DFT results

Within r2SCAN, near-interfacial V_O defect with one S atom added, a-HfO2 on a-In2O3 (within non-crystalline HfO2, 2.0 Å from interface no. 1) (remark: one site in one model; one charge is only metastable; includes a wider rearrangement of the stack; the same calculation in HSE06 missed its lab check) is found to have an ε(+2/+1) − E_VBM, a-In2O3 of 2.38 eV and an ε(+2/0) − E_VBM, a-In2O3 of 1.73 eV.